Simulation summary

At the PBEsol level, Co2LaB2 in #139 shows an intrinsic (phonon-limited) resistivity along the easy transport direction at 300 K of 15.36 uOhm cm, a ρ_max/ρ_min over crystal directions of 1.62 and a square-wire resistivity ρ (w = 8 nm, T = 300 K) of 25.6 uOhm cm.